Simulation summary

formula; system; method; remark; smallest bond length d(C–H) [Å]; largest bond length d(C–H) [Å]; bond distance R(C–N) [Å]; vertical position with respect to the top non-H surface atom prior to adsorption [Å]
a-SiO2 with CH3 bonded to surface Si at 4.1 groups/nm²; "C atom (bonded to 3 H and N; one of 2 alike) of intact adsorbed 1,3-dimethylimidazol-2-ylidene, adsorbed at an areal density of 0.69/nm²"; r2SCAN+rVV10; one small patch, and a learned potential made the glass; 1.08; 1.09; 1.45; -1.4